First-principles data

Cr3Rh2O12 [Pbcn]
functional: r2SCAN+U
ΔEf: -1.43 eV/atom

Sn3Ge4Si [P-43m]
functional: r2SCAN+rVV10
ΔEf: 0.06 eV/atom

NaLiGa6Sn2P8 [P3m1]
functional: r2SCAN+rVV10
ΔEf: -0.45 eV/atom

TiSiTe [P4/nmm]
functional: r2SCAN+D4
ΔEf: -0.70 eV/atom

sodium pentazolate [C2/c]
functional: r2SCAN+rVV10
ΔEf: 0.01 eV/atom

Rb4Hf2(O2)F10 [Immm]
functional: r2SCAN+rVV10
ΔEf: -3.35 eV/atom

TaAu [P4/nmm]
functional: r²SCAN
ΔEf: -0.09 eV/atom

Cs3BaZrSbTe3 [P21/c]
functional: r²SCAN
ΔEf: -1.23 eV/atom

CaMg2P2 [Pnma]
functional: r²SCAN
ΔEf: -0.99 eV/atom

RbZr5N6 [P-3m1]
functional: r²SCAN
ΔEf: -1.71 eV/atom

zirconium nitride [P63/mmc]
functional: r²SCAN
ΔEf: -1.95 eV/atom
observed: ZrN (Fm-3m): formation enthalpy = -365.3 kJ/mol (298.15 K)

KBaBi2O6 [Fm-3m]
functional: r2SCAN+rVV10
ΔEf: -1.73 eV/atom